Compound	Case	Theory	Remark	Result
BPSG with an atomic ratio B:P:Si = 3:2:14 (modeled as Si28B6P4O75)	reaction B-O + H2 → B-H + H-O of one molecule with one B-O bond, single representative site, bond length 1.35 Å, bond angle 149° at the leaving O, nearest neighbors 3 O for the attacked B and 1 B and 1 Si for the leaving O	transition-state theory on r2SCAN+rVV10	not checked against measurements; the glass is a bond-switching model; the attacked bond doesn't fully break; no tunnelling or back reaction	log10(A/s⁻¹) at 25 °C (ZPE term included in A) 11.0; common logarithm of the rate constant in s⁻¹ at T = 400 °C, given a molecule neighboring the bond -5.8; base-10 logarithm of the per-bond reaction rate in s⁻¹ under equilibrium with the gas phase (p = 1 bar, T = 400 °C) -10.1; log10(A/s⁻¹) at 400 °C (ZPE term included in A) 11.0; common logarithm of the rate constant in s⁻¹ at T = 900 °C, given a molecule neighboring the bond 1.2; base-10 logarithm of the per-bond reaction rate in s⁻¹ under equilibrium with the gas phase (p = 1 bar, T = 900 °C) -3.1
porous OSG (SiCOH) with CH3/Si = 2/3 (Si27C18O45H54 cell)	reaction Si-CH3 + HF → Si-F + CH4 of one molecule with one Si-CH3 bond, attack on Si bonded to 3 O and 1 C, cleaving one typical 1.84 Å bond to C that carries 3 H and 1 Si, at 110°, 111° and 112° to that bond	transition-state theory on r2SCAN+rVV10	not checked against measurements; the glass is a bond-switching model; no tunnelling or back reaction	log10(A/s⁻¹) at 25 °C (ZPE term included in A) 13.2; common logarithm of the rate constant in s⁻¹ at T = 400 °C, given a molecule neighboring the bond -1.9; base-10 logarithm of the per-bond reaction rate in s⁻¹ under equilibrium with the gas phase (p = 1 bar, T = 400 °C) -5.0; log10(A/s⁻¹) at 400 °C (ZPE term included in A) 12.3; common logarithm of the rate constant in s⁻¹ at T = 900 °C, given a molecule neighboring the bond 3.8; base-10 logarithm of the per-bond reaction rate in s⁻¹ under equilibrium with the gas phase (p = 1 bar, T = 900 °C) -0.5
hydrogenated amorphous silicon carbide (SiC:H) with 42% H (modelled as Si40C44H60)	reaction Si-Si + HF → Si-F + H-Si of one molecule with one Si-Si bond, at one 2.21 Å bond picked as typical, with the attacked Si bonded to 1 H, 2 C and 1 Si, and the leaving Si to 3 C and 1 Si at angles of 88°, 100° and 115° to the bond	transition-state theory on r2SCAN+rVV10	not checked against measurements; the glass is a bond-switching model; other bonds change too; the attacked bond doesn't fully break; no tunnelling or back reaction	log10(A/s⁻¹) at 25 °C (ZPE term included in A) 14.0; common logarithm of the rate constant in s⁻¹ at T = 400 °C, given a molecule neighboring the bond -1.8; base-10 logarithm of the per-bond reaction rate in s⁻¹ under equilibrium with the gas phase (p = 1 bar, T = 400 °C) -5.7; log10(A/s⁻¹) at 400 °C (ZPE term included in A) 13.1; common logarithm of the rate constant in s⁻¹ at T = 900 °C, given a molecule neighboring the bond 4.3; base-10 logarithm of the per-bond reaction rate in s⁻¹ under equilibrium with the gas phase (p = 1 bar, T = 900 °C) -0.8
Si2N2O with an amorphous structure	reaction Si-N + H2O → Si-OH + H-N of one molecule with one Si-N bond, N bound to 3 Si is displaced from Si with 1 O and 3 N ligands, at a single representative 1.75 Å bond forming Si–N–Si angles of 87° and 134°	transition-state theory on r2SCAN+rVV10	not checked against measurements; a learned potential made the glass; other bonds change too; includes the molecule's move from another atom, where it may react more easily; the attacked bond doesn't fully break; no tunnelling or back reaction	log10(A/s⁻¹) at 25 °C (ZPE term included in A) 14.3; common logarithm of the rate constant in s⁻¹ at T = 400 °C, given a molecule neighboring the bond -3.6; log10(A/s⁻¹) at 400 °C (ZPE term included in A) 13.9; common logarithm of the rate constant in s⁻¹ at T = 900 °C, given a molecule neighboring the bond 3.8; log10(A/s⁻¹) at 900 °C (ZPE term included in A) 13.9
P-doped silica glass (PSG, atomic P/Si = 1/8, Si32P4O74 supercell)	reaction P-O + HF → P-F + H-O of one molecule with one P-O bond, at one P–O–P linkage of 132°, 1.59 Å breaking bond selected for a low-energy final state, target P bonded to 4 O, leaving O to 2 P	transition-state theory on r2SCAN+rVV10	not checked against measurements; the glass is a bond-switching model; other bonds change too; the highest of 2 saddles; the H passes by way of another atom; rough, as the saddle's unstable mode wasn't resolved; a higher saddle may lie on the way; no tunnelling or back reaction	log10(A/s⁻¹) at 25 °C (ZPE term included in A) 11.6; common logarithm of the rate constant in s⁻¹ at T = 400 °C, given a molecule neighboring the bond -0.3; base-10 logarithm of the per-bond reaction rate in s⁻¹ under equilibrium with the gas phase (p = 1 bar, T = 400 °C) -1.8; log10(A/s⁻¹) at 400 °C (ZPE term included in A) 11.6; common logarithm of the rate constant in s⁻¹ at T = 900 °C, given a molecule neighboring the bond 4.8; base-10 logarithm of the per-bond reaction rate in s⁻¹ under equilibrium with the gas phase (p = 1 bar, T = 900 °C) 1.2
Al2O3 with an amorphous structure	reaction Al-O + H2O → Al-OH + H-O of one molecule with one Al-O bond, attack at Al 5-fold coordinated by O, leaving O 3-fold coordinated by Al at 118° and 148° to the reacting bond, one 1.83 Å bond chosen for low TS and product energies	transition-state theory on r2SCAN+rVV10	not checked against measurements; a learned potential made the glass; other bonds change too; no tunnelling or back reaction	log10(A/s⁻¹) at 25 °C (ZPE term included in A) 13.2; log10(A/s⁻¹) at 400 °C (ZPE term included in A) 13.1; log10(A/s⁻¹) at 900 °C (ZPE term included in A) 13.1
hydrogenated a-SiCN containing 39 atom % H (Si36N22C28H54 supercell)	reaction Si-H + HF → Si-F + H2 of one molecule with one Si-H bond, for a single site chosen for its low-energy transition state, bond length 1.49 Å, the Si under attack bound to 1 H, 2 N and 1 C and the departing H to 1 Si	transition-state theory on r2SCAN+rVV10	not checked against measurements; the glass is a bond-switching model; other bonds change too; the highest of 2 saddles; rough, as the saddle's unstable mode wasn't resolved; no tunnelling or back reaction	log10(A/s⁻¹) at 25 °C (ZPE term included in A) 13.6; common logarithm of the rate constant in s⁻¹ at T = 400 °C, given a molecule neighboring the bond 6.0; base-10 logarithm of the per-bond reaction rate in s⁻¹ under equilibrium with the gas phase (p = 1 bar, T = 400 °C) 2.7; log10(A/s⁻¹) at 400 °C (ZPE term included in A) 12.9; common logarithm of the rate constant in s⁻¹ at T = 900 °C, given a molecule neighboring the bond 8.8; base-10 logarithm of the per-bond reaction rate in s⁻¹ under equilibrium with the gas phase (p = 1 bar, T = 900 °C) 4.5
Si-rich a-SiN:H with 13 at.% H (Si52N56H16 model)	reaction Si-N + HF → Si-F + H-N of one molecule with one Si-N bond, local geometry of one bond chosen for a low-lying saddle point: length 1.75 Å, target Si attached to 3 N and 1 Si, departing N attached to 3 Si at 113° and 116° relative to the bond	transition-state theory on r2SCAN+rVV10	not checked against measurements; the glass is a bond-switching model; rough, as the saddle's unstable mode wasn't resolved; the attacked bond doesn't fully break; no tunnelling or back reaction	log10(A/s⁻¹) at 900 °C (ZPE term included in A) 12.6
amorphous Si40O40N18C10H14 cell representing SiOCN with 11 at.% H	reaction Si-O + NH3 → Si-NH2 + H-O of one molecule with one Si-O bond, scission of a representative 1.64 Å bond, with 4 O around the attacked silicon and 2 Si subtending 114° at the leaving oxygen	transition-state theory on r2SCAN+rVV10	not checked against measurements; the glass is a bond-switching model; the search may have missed a lower form; no tunnelling or back reaction	log10(A/s⁻¹) at 25 °C (ZPE term included in A) 15.6; common logarithm of the rate constant in s⁻¹ at T = 400 °C, given a molecule neighboring the bond -2.5; base-10 logarithm of the per-bond reaction rate in s⁻¹ under equilibrium with the gas phase (p = 1 bar, T = 400 °C) -9.2; log10(A/s⁻¹) at 400 °C (ZPE term included in A) 14.2; common logarithm of the rate constant in s⁻¹ at T = 900 °C, given a molecule neighboring the bond 4.2; base-10 logarithm of the per-bond reaction rate in s⁻¹ under equilibrium with the gas phase (p = 1 bar, T = 900 °C) -3.1
carbon-doped oxide (SiCOH) with one CH3 for every three Si (amorphous Si30C10O55H30 model)	reaction Si-CH3 + H2 → Si-H + CH4 of one molecule with one Si-CH3 bond, attack on Si bonded to 3 O and 1 C, cleaving one typical 1.83 Å bond to C that carries 3 H and 1 Si, at 109°, 111° and 113° to that bond	transition-state theory on r2SCAN+rVV10	not checked against measurements; the glass is a bond-switching model; other bonds change too; no tunnelling or back reaction	log10(A/s⁻¹) at 900 °C (ZPE term included in A) 10.5
amorphous SiO2 of ordinary density, built by bond switching	reaction Si-O + HF → Si-F + H-O of one molecule with one Si-O bond, at one 1.62 Å bond picked for a low transition state, with the attacked Si bonded to 4 O, and the leaving O to 2 Si at an angle of 122° to the bond	transition-state theory on r2SCAN+rVV10	not checked against measurements; the glass is a bond-switching model; the attacked bond doesn't fully break; no tunnelling or back reaction	log10(A/s⁻¹) at 25 °C (ZPE term included in A) 13.5; common logarithm of the rate constant in s⁻¹ at T = 400 °C, given a molecule neighboring the bond 8.0; base-10 logarithm of the per-bond reaction rate in s⁻¹ under equilibrium with the gas phase (p = 1 bar, T = 400 °C) 4.8; log10(A/s⁻¹) at 400 °C (ZPE term included in A) 12.6; common logarithm of the rate constant in s⁻¹ at T = 900 °C, given a molecule neighboring the bond 9.7; base-10 logarithm of the per-bond reaction rate in s⁻¹ under equilibrium with the gas phase (p = 1 bar, T = 900 °C) 5.2
amorphous GeS2	reaction S-S + HF → S-F + H-S of one molecule with one S-S bond, at one 2.02 Å bond picked for a low product and as typical, with the attacked S bonded to 1 S and 1 Ge, and the leaving S to 1 S and 1 Ge at an angle of 105° to the bond	transition-state theory on r2SCAN+rVV10	not checked against measurements; a learned potential made the glass; no tunnelling or back reaction	log10(A/s⁻¹) at 25 °C (ZPE term included in A) 13.0; common logarithm of the rate constant in s⁻¹ at T = 400 °C, given a molecule neighboring the bond -7.7; base-10 logarithm of the per-bond reaction rate in s⁻¹ under equilibrium with the gas phase (p = 1 bar, T = 400 °C) -11.5; log10(A/s⁻¹) at 400 °C (ZPE term included in A) 12.5; common logarithm of the rate constant in s⁻¹ at T = 900 °C, given a molecule neighboring the bond 0.7; base-10 logarithm of the per-bond reaction rate in s⁻¹ under equilibrium with the gas phase (p = 1 bar, T = 900 °C) -3.9